At the r2SCAN+rVV10 on rescaled rev-vdW-DF2 geometries level, F in place of one Ti atom 1.3 Å below the Si-terminated C49-TiSi2(021) surface (axes a < c < b, F relaxes off the site) (remark: the same calculation in rev-vdW-DF2 missed its lab check on pure metals; the real surface would probably be partly covered by its own adatoms; a host atom moved far off its site; metastable, as the impurity lies lower away from the site) shows a F_Ti defect formation energy with chemical potentials fixed by gas-phase HF minus ½ H2 for F and the elemental solid for Ti of 2.45 eV and a segregation energy relative to the equivalent site 4.5 Å below the surface (negative if this site is favored) of -1.87 eV. At the transition-state theory on r2SCAN+rVV10 level, the reaction MoCl5 → MoCl4* + Cl* at a full inhibitor layer of aniline (bound by aniline → C6H6N* + H*; 2.7 per nm²) on bare NiSi(010), in the setting Pnma, whose b is the shortest axis (1.13 nm² cell, gas at 10 Pa) (remark: not checked against measurements; an unconfirmed saddle; the slab has a lower form; with estimated vibrations) shows an activation energy for reaction out of the adsorbed state from the Arrhenius equation at 400 °C of 0.42 eV, a log10 of the forward prefactor in s⁻¹ at 400 °C, with the adsorbed state as the initial state of 13.2, a log10[k(400 °C)/s⁻¹] for the adsorbed precursor state reacting of 10.1, a base-10 logarithm of the reverse rate coefficient in s⁻¹ at 400 °C of 9.9 and a lg(r_f / s⁻¹) per site, reverse reaction excluded, T = 400 °C of 4.1. At the ωB97M-V/SMD//B3LYP-D4 level, the first transition state in the aqueous cleavage of the Si-N bond of Si(OH)3-NHSi(CH3)3 (a cluster model of SiCN) by acid hydrolysis with H3O⁺ (3 further explicit waters, etchant at 1 mol/L, associative path; at this point: Si-O forms) (remark: the vibrations don't confirm a saddle) shows a WBI(Si–N_leaving) of 0.54, an intrinsic atomic orbital partial charge on the central silicon atom of 1.88 e, a charge of the departing N atom in the intrinsic atomic orbital basis of -0.93 e and a Wiberg bond index of the forming Si–O bond of 0.17. At the HSE06 on r2SCAN geometries level, an O atom (bonded to 3 Ga; 2.65 Å from the defect) at an O vacancy holding two H (charge 0; as two H on metals; the missing O was bonded to 1 Ga and 2 Zn; nearest metals Ga at 1.8 Å, Zn at 2.0 Å, Zn at 2.8 Å, In at 2.9 Å and Ga at 3.7 Å) in InGaZnO4 (amorphous, low density, 4.75 g/cm³) (remark: such values missed their lab check; a learned potential made the glass) shows a ¹⁷O quadrupole coupling constant (C_Q) of 4.79 MHz. According to r2SCAN+rVV10, the band of the torsion of CH3 bonded to N (mixed with the torsion of CH3 bonded to Si; the lower in wavenumber of 2 such; one mode per cell) at the reacting site after the step O-H* + SiMe2(NMe2)2 → O-SiMe2(NMe2)* + HNMe2 on hydroxylated monoclinic HfO2(-111) with terminal and bridging OH densities of 2.3 and 2.3 nm⁻² respectively (supercell cross-section 1.3 nm²) (remark: the product may have lower forms) has a contribution of the assigned motion to the band of 41 %. According to r2SCAN+rVV10, a Hf atom (bonded to 4 I, and to O and 2 Ru of the surface) of intact adsorbed HfI4 on Ru(0001)-(2×2) with 0.25 ML of O in hcp sites (at a coverage of 0.99/nm²) (remark: partly dissociated, with a bond stretched by over 18%; a bond of the surface opens) has a distance from Hf to its nearest bonded I neighbour of 2.75 Å, a maximum Hf–I bond length of 3.15 Å, a hafnium–oxygen bond distance to the surface of 1.92 Å, a shortest Hf–Ru bond length to the surface of 3.07 Å, a distance from Hf to the farthest surface Ru atom bonded to it of 3.08 Å and a vertical distance above the highest heavy atom of the adsorbate-free surface of 1.3 Å. According to PBEsol, anatase-phase TiO2 with 1 Ti replaced by La and 1 O replaced by F in a cell of 8 formula units (space group P1, lowest-energy configuration sampled, fully relaxed at zero pressure, a ≤ b in the parent anatase frame, single domain, strain held fixed, 0 K) (remark: the same calculation in r2SCAN+rVV10 missed its lab check; functionals give different space groups; seems to include a switch that may be irreversible; the cell is polar, so this may be a frozen ferroelectric's response) has an ε_r along b between E = −1 and +1 MV/cm of 117, a ΔP_b at 1 MV/cm (stiffer polarity) of 7.69 μC cm⁻², a dielectric energy density at 1 MV/cm applied in the less easily polarised sense of the b axis of 3.34 J/cm³, an electric-field-induced polarisation under 1 MV/cm in the more polarisable sense of the b axis of 12.82 μC cm⁻² and a stored energy density at 1 MV/cm along the b axis for the softer field polarity of 3.63 J/cm³. At the RPBE//rev-vdW-DF2 level, SiN(CH3)2 adsorbed on Mo(111) (remark: the same calculation in rev-vdW-DF2 missed its lab check) shows a formation energy (gas-phase reference states: CH4, NH3, SiH4, H2) of 0.34 eV. According to B2GP-PLYP-D3(BJ)//ωB97X-D3(BJ), dissociative ionization of gas-phase BaCl2 by electron impact to give BaCl⁺ + Cl + 2e⁻ (remark: not checked against measurements) has a thermodynamic threshold energy at 0 K of 9.86 eV. According to PBEsol, the Σ5 (210)[001] symmetric tilt grain boundary in rock-salt ZrN (remark: not checked against measurements) has a grain boundary energy of 2.121 J/m². At the LAK + Landauer transport level, Mg substituting for Si at the Σ11 (113)[1-10] symmetric tilt grain boundary in fluorite CoSi2 (1.07 solutes per nm² of boundary) (remark: the same calculation in r2SCAN missed its lab check on pure metals' clean boundaries; may not be converged) shows an increase in resistance-area product over the clean boundary of -0.38 fΩ m², an area-specific resistance of 1.69 fΩ m², a mean probability of electron backscattering at the interface of 57.2 % and a Landauer conductance per unit cross-sectional area of 0.3396 ×10¹⁵ S/m². According to optB88-vdW//r2SCAN+rVV10, the reaction Ru(tmm)(CO)3 → C7H5O3Ru* + H* (by C-H scission; Ru(tmm)(CO)3 = tricarbonyl(trimethylenemethane)ruthenium) at a full inhibitor layer of bis(dimethylamino)dimethylsilane (bound by SiMe2(NMe2)2 → SiC6H17N2* + ½ H2; 0.7 per nm²) on bare Co(0001) (1.47 nm² cell) (remark: not checked against measurements) has a transition-state level, with the zero of energy at the separated reactants of -1.39 eV, an activation barrier from the adsorbed state of 0.51 eV, a transition-state destabilization by the inhibitor (positive if raised), inhibited minus uninhibited surface at their respective best sites of 0.58 eV and a final-state energy with products adsorbed, relative to reactants at infinite separation of -1.85 eV. At the transition-state theory on rev-vdW-DF2//r2SCAN+rVV10 level, the etch step (*O)Si(CH3)3 + HF(g) → *OH + SiF(CH3)3(g) (HF breaking the last Si-O back bond) on α-cristobalite SiO2 cut along the (101) plane and hydroxylated to 4.9 Q³ Si–OH groups per nm² (supercell cross-section 1.63 nm²) (remark: r2SCAN+rVV10 missed its lab check on barriers; a lower path may exist) shows a log10(r/s⁻¹) for barrier crossing per vacant site from the gas at 1 Torr and 25 °C of -10.7, a log10(r/s⁻¹) for barrier crossing per vacant site from the gas at 1 Torr and 250 °C of -5.2, a log10(r/s⁻¹) for barrier crossing per vacant site from the gas at 1 Torr and 600 °C of -2.2, a base-10 logarithm of the first-order rate constant in s⁻¹ for reaction of the adsorbed reactant at 25 °C of -10.3, a base-10 logarithm of the first-order rate constant in s⁻¹ for reaction of the adsorbed reactant at 250 °C of -0.3 and a base-10 logarithm of the first-order rate constant in s⁻¹ for reaction of the adsorbed reactant at 600 °C of 5.1. According to r²SCAN, bulk InP (F-43m) in which Se substitutes for 6.25% of the P (N_Se = 1.2×10²¹ cm⁻³) (neutral dopants in a periodic supercell, lattice constants fixed at the undoped r2SCAN+rVV10 values, without SOC) (remark: not checked against measurements; the sampled k-points may miss some valleys) has an E_F − E_C of 1.035 eV. At the PBEsol + Boltzmann transport with a constant relaxation time level, AgMo6Se8 (R-3) (r2SCAN structure) (remark: the same calculation in r2SCAN missed its lab check on Hall coefficients for a constant mean free path) shows an ordinary low-field Hall coefficient R_H for B ∥ a at 295 K (negative for electrons) of -5.80 ×10⁻¹⁰ m³/C, an ordinary Hall resistivity per unit field ρ_H/B at 295 K for weak B along c (negative for electron-like conduction) of -10.4 ×10⁻¹⁰ m³/C and a direction-averaged ordinary low-field Hall coefficient R_H at 295 K (negative for electrons) of -7.35 ×10⁻¹⁰ m³/C. According to rev-vdW-DF2, atomic Cl adsorbed on Si-terminated tetragonal MoSi2(112) precovered with 4.0 N(CH3)2 per nm² (cell cross-section 1.24 nm^2) has a net adsorbate charge (Bader partitioning of the electron density) of -0.74 e, a ΔΦ_ads of 0.22 eV and a highest adsorbate normal-mode frequency (harmonic approximation) of 270 cm^-1.